First-principles data

YScIn2N4 [R3m] by DFT (r2SCAN) → theoretical minimum vertical band gap 1.610 eV